First-principles data

crystal	symmetry	case	theory	energy of substitution [eV]
Cd2MgSeTe2	#44	Hg-on-Cd substitution (next to 2 Se and 2 Te), substitution level 1/10	DFT (PBEsol)	0.6